Computed values

formula, space group, theory, theoretical density [g/cm3], mean distance to the closest neighbouring atom [angstrom], lattice constant a [angstrom], c-axis lattice parameter [angstrom], mean distance between the cesium site and the 12 closest atoms [angstrom]
CsCuSe, P63/mmc, r2SCAN meta-GGA, 5.357, 2.851, 4.207, 11.14, 3.695